Relaxed structures from a DFT study of Si on Hf's site near the interface of monoclinic HfO2(001) on amorphous SiO2

They can include metastable forms and reference structures, such as a clean host or a free molecule. Learned potentials proposed many of the starting structures, and made any amorphous part.

A periodic cell (Hf99O356Si79, charge -2), relaxed in HSE06:
534
Lattice="11.5873 11.5557 0 -11.3424 11.5557 0 0 0 26.6217" pbc="T T T"
O -0.943 1.855 0.098
O 0.544 4.063 0.098
O 1.064 6.691 0.097
O 2.93 8.711 0.132
O -3.551 8.876 0.105
O 7.963 9.006 0.144
O -7.97 11.328 0.137
O 3.476 11.346 0.062
O -0.817 13.396 0.119
O 0.76 15.621 0.087
O 3.002 20.218 0.091
O 6.334 15.712 0.332
O -4 18.006 0.25
O 1.331 18.324 0.276
O -5.651 16.065 0.439
O -1.651 16.786 0.433
O -1.823 5.305 0.529
O 0.605 9.253 0.529
O -8.557 13.838 0.526
O 2.958 13.872 0.521
O 0.695 20.876 0.524
O -3.872 11.809 0.598
O -6.034 7.057 0.743
Hf 5.629 11.277 0.695
Hf -5.743 11.381 0.654
O 7.53 11.767 0.713
Si 4.661 5.915 0.808
Hf -1.42 9.033 0.957
Hf 3.647 18.334 0.955
Hf -1.407 20.555 0.958
Hf 0.944 13.783 1.233
Hf -3.69 16.278 1.164
Hf 0.77 2.242 1.26
Hf -3.659 4.488 1.278
Hf 9.222 12.323 1.398
Hf -2.238 12.43 1.405
Hf 4.89 14.739 1.391
Hf 2.431 10.043 1.543
Hf -6.716 14.63 1.513
Hf 0.197 5.643 1.572
Hf 6.809 7.766 1.583
Hf -9.073 10.09 1.574
Hf 0.238 17.133 1.586
Hf -4.64 7.999 1.658
O 5.76 9.518 1.746
O -3.135 14.299 1.725
O 3.651 4.907 1.787
O -10.145 11.871 1.796
O 1.338 11.884 1.777
O 8.451 14.226 1.821
O 3.778 16.466 1.777
O -5.631 9.742 1.877
O -0.842 7.363 2.004
O -0.755 18.889 2.004
O -1.365 10.739 2.393
O 10.099 10.656 2.406
O -5.923 12.924 2.404
O 5.642 13.055 2.402
O -3.726 6.192 2.458
O 0.915 3.777 2.566
O -8.192 8.344 2.574
O 1.046 15.327 2.563
O 3.2 8.524 2.748
O 8.54 8.599 2.698
O -2.85 8.687 2.718
O 3.996 11.018 2.674
O -0.533 13.33 2.731
O -3.556 17.576 2.692
O -0.643 1.743 2.75
O -7.658 10.929 2.844
O -5.13 15.542 2.824
O 6.462 15.592 2.847
O 1.802 17.815 2.833
O 1.581 6.263 2.937
O -1.166 5.116 3.223
O -7.878 14.376 3.246
O 3.672 14.402 3.224
O 1.143 9.744 3.252
O 8.305 12.12 3.315
O -3.212 12.15 3.273
O -0.971 16.682 3.259
O 1.352 21.281 3.28
O 5.926 7.526 3.495
O -5.58 7.587 3.481
Hf 0.337 11.551 3.619
Hf 2.597 4.674 3.713
Hf -1.963 6.977 3.694
Hf -6.63 9.344 3.75
Hf 4.845 9.274 3.674
Hf -11.143 11.549 3.66
Hf 7.273 13.834 3.684
Hf -4.18 13.89 3.656
Hf 2.76 16.164 3.686
Hf -1.86 18.513 3.727
Hf 4.12 12.588 4.002
Hf -0.613 3.38 4.148
Hf 1.78 7.966 4.129
Hf -2.795 10.324 4.071
Hf 8.653 10.266 4.072
Hf -7.383 12.579 4.069
Hf 1.889 19.477 4.132
Hf -5.142 5.7 4.169
Hf -0.466 14.909 4.155
Hf -5.035 17.207 4.233
O -4.814 10.052 4.448
O 6.657 10.061 4.41
O -9.424 12.32 4.445
O 2.076 12.334 4.399
O -2.607 3.054 4.517
O 4.311 5.356 4.531
O -2.481 14.621 4.5
O 4.451 16.95 4.492
O -0.261 7.579 4.58
O -0.112 19.118 4.574
O -0.934 10.568 5.047
O -5.483 12.897 5.043
O 5.995 12.861 5.048
O 1.299 3.646 5.121
O -3.251 5.938 5.122
O 10.543 10.542 5.051
O 1.444 15.197 5.112
O 3.676 8.21 5.221
O -7.819 8.256 5.165
O -3.105 17.489 5.213
O -0.324 1.467 5.345
O 4.367 10.699 5.307
O -0.178 13.028 5.335
O -2.528 8.402 5.379
O -7.079 10.725 5.37
O -4.722 15.334 5.404
O 6.725 15.335 5.397
O 2.195 17.638 5.425
O -2.39 19.944 5.37
O 2.066 6.074 5.454
O 1.366 8.999 5.92
O -3.184 11.321 5.914
O 8.281 11.268 5.927
O -7.756 13.596 5.925
O 3.731 13.599 5.899
O 1.491 20.528 5.929
O -0.968 4.395 5.966
O -0.83 15.926 5.978
O -5.506 6.609 6.052
O 5.959 6.576 6.093
Hf 1.578 1.745 6.286
Hf -2.983 4.061 6.338
Hf -0.613 8.63 6.326
Hf -5.168 10.975 6.286
Hf 6.276 10.955 6.253
Hf 1.735 13.286 6.26
Hf -0.486 20.181 6.333
Hf 3.924 6.364 6.394
Hf -2.844 15.62 6.356
Hf 4.059 17.915 6.371
Hf 3.125 9.649 6.73
Hf -8.357 9.66 6.747
Hf -1.43 11.978 6.696
Hf 10.016 11.968 6.696
Hf -6.025 14.307 6.718
Hf 5.445 14.301 6.708
Hf 0.773 5.071 6.792
Hf -3.758 7.358 6.781
Hf 0.907 16.619 6.785
Hf -3.635 18.897 6.803
O 2.149 11.447 7.043
O -4.748 9.135 7.105
O 6.703 9.115 7.088
O -9.326 11.45 7.058
O -2.365 13.79 7.138
O 9.087 13.788 7.129
O 4.494 16.09 7.144
O 4.368 4.524 7.167
O -0.149 6.866 7.246
O -0.028 18.41 7.239
O -0.586 10.287 7.646
O -0.462 21.838 7.649
O 1.648 3.36 7.732
O -5.132 12.61 7.667
O 6.335 12.6 7.655
O 1.782 14.909 7.715
O -2.893 5.664 7.775
O -7.463 7.964 7.773
O 4.002 7.96 7.804
O -2.76 17.204 7.816
O -6.677 10.524 7.943
O 4.788 10.522 7.917
O 0.232 12.845 7.947
O 0.103 1.295 7.956
O -2.111 8.2 8.037
O -4.315 15.181 8.004
O 7.15 15.184 7.998
O 2.579 17.476 8.043
O -1.983 19.751 8.033
O 2.451 5.918 8.061
O 2.009 9.3 8.507
O -2.52 11.636 8.512
O 8.957 11.642 8.523
O 4.411 13.987 8.539
O 2.132 20.86 8.514
O -0.314 4.712 8.632
O -7.06 13.982 8.553
O -0.175 16.265 8.631
O -4.799 7.04 8.683
O 6.677 7.04 8.703
Hf -5.791 8.812 8.934
Hf 5.671 8.808 8.927
Hf -10.375 11.119 8.872
Hf 1.096 11.11 8.859
Hf -3.427 13.426 8.895
Hf 8.037 13.428 8.892
Hf 3.327 4.205 8.976
Hf 3.451 15.76 8.96
Hf -1.229 6.521 9.062
Hf -1.104 18.067 9.063
Hf -2.083 9.839 9.349
Hf 9.384 9.835 9.348
Hf 4.835 12.149 9.269
Hf -6.637 12.151 9.287
Hf 0.162 2.898 9.375
Hf -4.359 5.209 9.424
Hf 0.289 14.444 9.361
Hf -4.234 16.761 9.443
Hf 2.62 19.113 9.445
Hf 2.494 7.56 9.452
O -4.069 9.541 9.732
O 7.397 9.547 9.72
O -8.633 11.809 9.682
O 2.837 11.809 9.664
O -1.827 2.444 9.875
O 0.528 7.11 9.93
O -1.7 13.992 9.873
O -6.243 16.451 9.871
O 5.223 16.452 9.859
O 0.659 18.665 9.922
O -0.207 10.134 10.203
O -0.083 21.689 10.205
O 2.021 3.177 10.323
O -4.754 12.4 10.26
O 6.714 12.398 10.251
O 2.148 14.732 10.303
O -2.505 5.386 10.409
O -7.038 7.738 10.394
O 4.428 7.74 10.405
O -2.376 16.944 10.427
O -6.321 10.228 10.52
O 5.142 10.23 10.505
O 0.596 12.546 10.546
O -3.998 14.846 10.538
O 7.461 14.851 10.53
O 0.467 0.995 10.553
O 2.833 5.598 10.646
O 2.959 17.154 10.629
O -1.771 7.917 10.735
O -1.644 19.475 10.725
O 2.11 8.841 11.112
O -2.494 10.961 11.135
O 8.973 10.951 11.138
O -7.021 13.173 11.082
O 4.447 13.174 11.062
O 2.238 20.398 11.106
O -0.212 3.874 11.264
O -0.084 15.418 11.253
O -4.75 6.126 11.518
Hf -9.018 12.765 11.53
Hf 2.453 12.762 11.511
O -4.627 17.673 11.527
Hf -2.247 3.635 11.583
Hf 4.711 5.93 11.623
Hf -4.398 10.461 11.599
Hf 7.066 10.455 11.592
Hf -2.117 15.179 11.585
Hf 4.836 17.483 11.613
Hf 0.114 8.258 11.707
Hf 0.245 19.815 11.697
Hf -0.707 11.536 11.824
Hf 10.755 11.535 11.827
Hf -5.209 13.758 11.793
Hf 6.256 13.755 11.782
Hf -7.612 9.469 11.899
Hf 3.854 9.467 11.89
Hf 1.558 4.59 12.033
Hf 1.686 16.141 12.009
O 3.024 11.143 12.35
Hf -3.055 7.032 12.374
O -3.93 8.765 12.377
O 7.529 8.754 12.364
O -8.438 11.143 12.362
Hf -2.923 18.581 12.366
O -6.332 15.41 12.493
O 5.135 15.41 12.485
O 1.458 6.882 12.579
O 1.59 18.433 12.562
O -0.451 9.844 12.714
O -0.32 21.397 12.712
O -1.71 13.201 12.808
O 9.759 13.201 12.803
O 2.666 14.442 12.837
O 2.543 2.89 12.862
O -4.142 12.23 12.886
O 7.325 12.227 12.875
O -7.46 7.714 13.004
O 4.005 7.719 13.003
O -3.729 14.63 13.047
O 7.737 14.627 13.037
O -2.113 4.941 13.1
O -6.003 10.506 13.091
O 5.458 10.504 13.082
O -1.981 16.49 13.091
O -0.99 7.076 13.182
O -10.656 12.202 13.158
O 0.798 12.203 13.162
O -0.85 18.623 13.155
O 3.289 5.397 13.269
O 3.415 16.944 13.258
Si -7.34 14.663 13.546
Si 4.12 14.66 13.53
Si 2.718 6.887 13.584
O -6.566 13.154 13.619
O 4.901 13.154 13.594
Si -3.099 13.263 13.649
Si 8.367 13.26 13.639
O 0.614 16.333 13.637
Si 2.841 18.433 13.577
O 0.476 4.786 13.661
Si -0.875 5.589 13.939
Si -0.735 17.138 13.911
Si -6.312 11.604 14.238
Si 5.149 11.608 14.223
O 1.601 9.818 14.268
O 1.722 21.358 14.265
O -3.44 6.923 14.353
O -3.262 18.48 14.355
Si -10.65 11.258 14.458
Si 0.808 11.268 14.467
O 4.011 15.066 15.045
O 2.319 7.404 15.066
O -7.541 11.038 15.08
O -0.685 10.989 15.089
O 10.779 10.996 15.065
O 3.918 11.059 15.072
O -7.421 15.102 15.054
O 2.423 18.939 15.061
O -3.159 13.241 15.275
O 8.309 13.241 15.265
O -5.215 11.8 15.398
O 6.25 11.808 15.377
O -1.042 5.41 15.545
Si 1.624 8.793 15.533
O -0.894 16.954 15.511
Si 1.731 20.33 15.528
O -2.488 9.054 15.586
O 8.957 9.087 15.588
O -9.84 11.935 15.713
O 1.621 11.956 15.714
Si -3.291 7.64 15.766
Si -3.118 19.189 15.773
O 0.186 20.175 15.947
O 0.084 8.616 15.953
Si -1.104 9.729 16.029
Si -0.989 21.304 16.015
Si -4.46 12.935 16.244
Si 7.001 12.943 16.225
Si -8.576 11.099 16.297
Si 2.89 11.128 16.295
O 6.767 7.822 16.421
O -4.741 7.922 16.402
O 6.109 14.295 16.439
O -5.36 14.28 16.472
Si -6.75 15.13 16.506
Si 4.713 15.138 16.48
O -9.017 9.571 16.674
O 2.452 9.601 16.678
O 4.759 5.14 16.845
O 4.865 16.717 16.767
O -2.567 6.795 16.976
Si -1.074 17.381 17.048
O -2.32 18.4 16.974
Si -1.283 5.83 17.083
O -1.217 10.253 17.537
O 10.261 10.297 17.515
O -7.858 14.494 17.482
O 3.637 14.524 17.503
O 4.525 7.723 17.569
O -7.953 11.848 17.571
O 3.522 11.881 17.563
O 0.26 18.12 17.592
O -0.009 6.642 17.655
O -6.91 7.701 17.681
O -4.125 12.316 17.698
O 7.32 12.323 17.682
Si -5.404 8.321 17.802
Si 6.037 8.305 17.758
O 6.302 9.889 17.844
Si 4.092 6.189 17.891
Si 4.305 17.694 17.936
O 2.498 6.062 17.958
O -5.184 9.905 17.951
O -1.288 16.158 18.127
O -1.464 4.623 18.195
O 2.728 17.54 18.152
Si -8.296 13.224 18.358
Si 3.197 13.248 18.373
O 1.475 1.679 18.69
Si -4.425 11.092 18.746
Si 7.02 11.065 18.69
O 1.628 13.269 18.714
Si 1.136 6.391 18.753
Si 1.303 17.908 18.797
Si -1.387 10.557 19.098
Si 10.056 10.564 19.077
O -4.809 7.659 19.17
O 6.533 7.686 19.182
O 5.1 17.183 19.243
O 4.712 5.775 19.318
O 8.455 10.662 19.345
O -2.986 10.681 19.385
O -0.587 11.911 19.438
O 10.837 11.916 19.461
Si -0.66 15.894 19.628
Si -0.755 4.357 19.663
O 0.661 5.147 19.668
O 1.33 7.697 19.662
O -7.389 13.286 19.672
O 4.116 13.292 19.68
O 0.738 16.71 19.72
O 1.432 19.246 19.671
O 5.945 11.377 19.849
Si 0.369 1.447 19.854
O -5.471 11.462 19.916
Si 0.512 13.007 19.862
O -0.604 20.927 19.938
O -0.453 2.817 19.995
Si -5.325 6.401 20.043
O -0.704 9.378 19.978
O -0.336 14.366 20
Si 5.982 6.439 20.052
O -4.174 16.912 20.162
O -4.084 5.425 20.309
Si 0.747 8.904 20.543
O -9.653 10.108 20.462
O 1.838 10.111 20.468
Si 0.837 20.461 20.524
Si 4.958 12.346 20.674
Si -6.537 12.385 20.696
O -1.681 16.411 20.761
O -1.661 4.872 20.9
O -10.166 12.539 21.199
O 1.311 12.536 21.209
Si -3.143 16.619 21.377
Si -3.125 5.007 21.541
O -6.015 6.802 21.459
O 5.416 6.853 21.517
O -7.668 11.551 21.539
O 3.818 11.555 21.541
O 5.989 13.272 21.483
O -5.597 13.371 21.539
Si -9.268 11.225 21.586
Si 2.218 11.225 21.599
O 5.393 15.738 22.01
O 0.608 8.461 22.091
O 7.911 15.135 22.134
O -3.678 15.249 22.111
O -6.222 15.828 22.115
O 0.66 20.042 22.078
O -3.171 17.943 22.32
Si 6.414 14.534 22.377
Si -5.157 14.64 22.412
Si 5.173 17.246 22.57
Si 5.059 5.795 22.689
O -3.161 6.194 22.659
O -9.727 10.599 23.025
O 1.772 10.592 23.035
O 3.685 17.342 23.123
O 3.649 6.052 23.386
Si 0.87 20.899 23.435
Si 0.822 9.306 23.463
O -5.446 5.88 23.841
Si -3.775 18.217 23.825
O 6.255 13.967 23.89
O -5.248 14.057 23.932
O -5.187 17.448 23.864
Si -4.039 6.622 23.976
O -0.62 9.812 23.964
O -0.551 21.42 23.962
O -4.299 8.187 24.227
O 7.315 8.184 24.273
O -1.154 12.259 24.327
O 10.302 12.317 24.328
O -0.032 3.008 24.428
O 1.994 15.948 24.374
O 1.786 4.892 24.546
O -3.127 10.417 24.477
O 8.304 10.505 24.489
O -0.169 14.599 24.465
O 1.418 8.392 24.635
O 3.703 13.03 24.588
Si 3.42 16.651 24.58
O 1.45 19.973 24.617
O -7.736 12.951 24.654
O -2.761 17.39 24.737
Si 3.326 5.253 24.765
O -0.762 5.464 24.768
Si -1.599 10.766 24.801
Si 9.832 10.833 24.812
O -0.258 17.202 24.845
Si -6.495 13.993 24.945
Si 5.023 13.961 24.923
O -7.2 15.423 24.876
O 4.454 15.461 24.951
Si 0.397 4.413 25.13
Si 0.589 15.885 25.101
Si -0.306 1.646 25.215
Si -0.233 13.198 25.219
O -3.304 6.007 25.275
Si -4.153 9.434 25.272
Si 7.341 9.463 25.3
O -5.495 10.229 25.651
O 5.959 10.198 25.652
O -10.18 12.576 25.673
O 1.291 12.704 25.663
Si -1.536 17.741 25.699
O 3.527 17.722 25.721
Si -1.774 6.211 25.782
O -1.407 7.739 25.995
Si -8.567 12.625 26.009
Si 2.93 12.683 25.977
O -1.229 19.276 26.006
O 3.757 6.091 26.053
Si 1.495 19.789 26.22
Si 1.512 8.169 26.256
O -1.453 10.773 26.411
O 9.993 10.81 26.426
O 5.392 13.361 26.391
O -6.038 13.474 26.428
